VASP (PBEsol) with Borisov's relation run on silver alloyed with 0.6% antimony and having 25 nm grains with Σ5(310) boundaries finished: Ea(Ag) at the annealed GB coverage = 0.599 eV, residual solute concentration in the matrix = 0.148 at%, E_seg = -0.495 eV